## InAl5As3P3 (space group P3m1)
GFN1-xTB (tight binding) results
remark: without LO-TO splitting
top optical phonon: 427 cm⁻¹

## Ga2LaZn (space group P4/mmm)
HSE06 results
remark: without LO-TO splitting
top optical phonon: 170 cm⁻¹

## LuMgNO (space group P4/mmm)
r2SCAN results
remark: without LO-TO splitting
top optical phonon: 536 cm⁻¹

## AgH4NS4W (space group I-4)
HSE06+D3(BJ) results
remark: without LO-TO splitting
top optical phonon: 3409 cm⁻¹

## chalcopyrite AlCuSe2
r2SCAN results
remark: without LO-TO splitting
top optical phonon: 367 cm⁻¹

## Ge2LaPdSi (space group I4mm)
PBEsol results
remark: without LO-TO splitting
top optical phonon: 347 cm⁻¹

## Al2BP3 (space group P3m1), +3% uniaxial strain along [0001]
PBEsol results
remark: without LO-TO splitting
top optical phonon: 673 cm⁻¹

## Se2SnTa (space group P-6m2)
HSE06 results
remark: without LO-TO splitting
top optical phonon: 289 cm⁻¹

## Au3GeSr2 (space group R-3m)
MACE-MPA-0 (machine-learned potential) results
remark: without LO-TO splitting
top optical phonon: 119 cm⁻¹

## AsCuSeSi (space group R3m), fixed CuSiAsS cell
r2SCAN results
remark: without LO-TO splitting
top optical phonon: 493 cm⁻¹

## AgMn2GaTe4 (space group I-42m)
HISS results
remark: without LO-TO splitting
top optical phonon: 208 cm⁻¹

## Pt2SrZn3 (space group P6/mmm)
HSE06 results
remark: without LO-TO splitting
top optical phonon: 222 cm⁻¹

## LiBiCl6 (space group P312)
PBEsol results
remark: without LO-TO splitting
top optical phonon: 261 cm⁻¹

## Co2Ge2Si (space group P-3m1)
HSE06 results
remark: without LO-TO splitting
top optical phonon: 319 cm⁻¹

## ordered Cd0.25Hg0.75Te (space group Amm2)
SG4 results
remark: without LO-TO splitting
top optical phonon: 146 cm⁻¹

## L12 NbRh3, (111) in-plane biaxial strain of -3%, no out-of-plane cell relaxation
r2SCAN results
remark: without LO-TO splitting
top optical phonon: 272 cm⁻¹